Simulation summary

Crystal, Space group, Method, Result
Sr3PbS4, "Pm-3m, no. 221", "a calculation of effective masses (r2SCAN on HSE06's structure, without spin-orbit coupling)", minimum eigenvalue of the hole effective-mass tensor 0.201 m_e; effective hole mass mh* along the direction of largest mass 0.201 m_e; VB1–VB2 splitting at the VBM 1.47 eV
LiHfON, "P4/mmm, no. 123", "a calculation of effective masses (r2SCAN on HSE06's structure, without spin-orbit coupling)", minimum eigenvalue of the hole effective-mass tensor 0.16 m_e; effective hole mass mh* along the direction of largest mass 1.68 m_e; VB1–VB2 splitting at the VBM 0.00 eV; smallest vertical gap to the next band up among states near the conduction band edge 4.80 eV; minimum VB1–VB2 splitting over states near the VBM 0.00 eV; energy separation between the CBM and the opposite-spin conduction band edge 0.00 eV
wurtzite BeS, "P63mc, no. 186", "a calculation of effective masses (r2SCAN on HSE06's structure, without spin-orbit coupling)", minimum eigenvalue of the hole effective-mass tensor 0.84 m_e; effective hole mass mh* along the direction of largest mass 1.35 m_e; VB1–VB2 splitting at the VBM 0.00 eV; smallest r2SCAN-calculated vertical energy difference between the electron band and the next band near the CB edge 4.19 eV; minimum VB1–VB2 splitting over states near the VBM 0.00 eV
ZrSnS4, "P2/m, no. 10", "a calculation of effective masses (r2SCAN on HSE06+D3's structure, without spin-orbit coupling)", minimum eigenvalue of the hole effective-mass tensor 0.27 m_e; effective hole mass mh* along the direction of largest mass 3.19 m_e; VB1–VB2 splitting at the VBM 0.36 eV; smallest vertical gap to the next band up among states near the conduction band edge 1.85 eV; minimum VB1–VB2 splitting over states near the VBM 0.27 eV; energy separation between the CBM and the opposite-spin conduction band edge 0.00 eV
AgScSe2, "R-3m, no. 166", "a calculation of effective masses (r2SCAN on HSE06's structure, without spin-orbit coupling)", minimum eigenvalue of the hole effective-mass tensor 0.29 m_e; effective hole mass mh* along the direction of largest mass 0.74 m_e; VB1–VB2 splitting at the VBM 0.00 eV; smallest vertical gap to the next band up among states near the conduction band edge 1.07 eV; minimum VB1–VB2 splitting over states near the VBM 0.00 eV; energy separation between the CBM and the opposite-spin conduction band edge 0.00 eV
Ca3SbN, P63/mmc, r²SCAN, minimum eigenvalue of the hole effective-mass tensor 0.31 m_e; effective hole mass mh* along the direction of largest mass 0.36 m_e; hole DOS mass 0.39 m_e; VB1–VB2 splitting at the VBM 0.04 eV; minimum VB1–VB2 splitting over states near the VBM 0.00 eV; absolute VBM offset between spin channels 0.00 eV
β-Mg3As2, P-3m1, "a calculation of effective masses (r2SCAN on HSE06's structure, without spin-orbit coupling)", minimum eigenvalue of the hole effective-mass tensor 0.13 m_e; effective hole mass mh* along the direction of largest mass 1.35 m_e; VB1–VB2 splitting at the VBM 0.54 eV; smallest vertical gap to the next band up among states near the conduction band edge 0.57 eV; minimum VB1–VB2 splitting over states near the VBM 0.45 eV; energy separation between the CBM and the opposite-spin conduction band edge 0.00 eV
BiNbO4, "P2/c, no. 13", "a calculation of effective masses (r2SCAN on HSE06's structure, without spin-orbit coupling)", minimum eigenvalue of the hole effective-mass tensor 0.458 m_e; effective hole mass mh* along the direction of largest mass 2.295 m_e; VB1–VB2 splitting at the VBM 0.93 eV
CuSi2P3, "Cmc21, no. 36", "a calculation of effective masses (r2SCAN on HSE06+D3's structure, without spin-orbit coupling)", "minimum eigenvalue of the hole effective-mass tensor 0.49 m_e; effective hole mass mh* along the direction of largest mass 1.51 m_e; VB1–VB2 splitting at the VBM 0.01 eV; smallest vertical gap to the next band up among states near the conduction band edge 0.00 eV; minimum VB1–VB2 splitting over states near the VBM 0.00 eV; direction-averaged effective mass of electrons or holes, whichever is heavier (r2SCAN) 0.69 m_e"
ZnAlSbSe, Pmn21, "a calculation of effective masses (r2SCAN on HSE06's structure, without spin-orbit coupling)", "minimum eigenvalue of the hole effective-mass tensor 0.13 m_e; effective hole mass mh* along the direction of largest mass 11.71 m_e; VB1–VB2 splitting at the VBM 1.04 eV; smallest vertical gap to the next band up among states near the conduction band edge 0.49 eV; minimum VB1–VB2 splitting over states near the VBM 0.47 eV; direction-averaged effective mass of electrons or holes, whichever is heavier (r2SCAN) 0.33 m_e"
KMgSb, "P4/nmm, no. 129", "a calculation of effective masses (r2SCAN on HSE06's structure, without spin-orbit coupling)", "minimum eigenvalue of the hole effective-mass tensor 0.42 m_e; VB1–VB2 splitting at the VBM 0.00 eV; smallest vertical gap to the next band up among states near the conduction band edge 0.18 eV; minimum VB1–VB2 splitting over states near the VBM 0.00 eV; direction-averaged effective mass of electrons or holes, whichever is heavier (r2SCAN) 0.64 m_e"
RbLaO2, "R-3m, no. 166", "a calculation of effective masses (r2SCAN on HSE06's structure, without spin-orbit coupling)", minimum eigenvalue of the hole effective-mass tensor 1.84 m_e; effective hole mass mh* along the direction of largest mass 3.02 m_e; VB1–VB2 splitting at the VBM 0.03 eV; smallest vertical gap to the next band up among states near the conduction band edge 1.73 eV; minimum VB1–VB2 splitting over states near the VBM 0.00 eV
TlGaS2, "I4/mcm, no. 140", "a calculation of effective masses (r2SCAN on HSE06's structure, without spin-orbit coupling)", minimum eigenvalue of the hole effective-mass tensor 0.57 m_e; effective hole mass mh* along the direction of largest mass 7.53 m_e; VB1–VB2 splitting at the VBM 0.70 eV; smallest vertical gap to the next band up among states near the conduction band edge 2.49 eV; minimum VB1–VB2 splitting over states near the VBM 0.62 eV
CsAgTe, "Pnma, no. 62", "a calculation of effective masses (r2SCAN on HSE06+D3's structure, without spin-orbit coupling)", minimum eigenvalue of the hole effective-mass tensor 0.31 m_e; effective hole mass mh* along the direction of largest mass 0.88 m_e; VB1–VB2 splitting at the VBM 0.16 eV; smallest vertical gap to the next band up among states near the conduction band edge 0.13 eV; minimum VB1–VB2 splitting over states near the VBM 0.10 eV
Zn2SiO4, "I-42m, no. 121", "a calculation of effective masses (r2SCAN on HSE06's structure, without spin-orbit coupling)", minimum eigenvalue of the hole effective-mass tensor 1.71 m_e; effective hole mass mh* along the direction of largest mass 2.35 m_e; VB1–VB2 splitting at the VBM 0.57 eV; smallest vertical gap to the next band up among states near the conduction band edge 4.17 eV; minimum VB1–VB2 splitting over states near the VBM 0.27 eV
SbSI, "Pnma, no. 62", "a calculation of effective masses (r2SCAN on HSE06+D3's structure, without spin-orbit coupling)", minimum eigenvalue of the hole effective-mass tensor 0.52 m_e; effective hole mass mh* along the direction of largest mass 1.30 m_e; VB1–VB2 splitting at the VBM 0.30 eV; smallest vertical gap to the next band up among states near the conduction band edge 0.00 eV; minimum VB1–VB2 splitting over states near the VBM 0.00 eV; r2SCAN limited electron DOS effective mass 1.20 m_e